| compound | symmetry | method | mean atomic volume [Å^3/atom] |
|---|---|---|---|
| monoclinic Ag16HgCd7Si8S32 | #8 | HSEsol | 22 |
| tetragonal Hf5Re4Cu | #123 | r2SCAN | 17 |
| Hf2TiN2 | R-3m | r2SCAN | 13 |
| rhombohedral Ti2Nb2C3 | #166 | r2SCAN | 12 |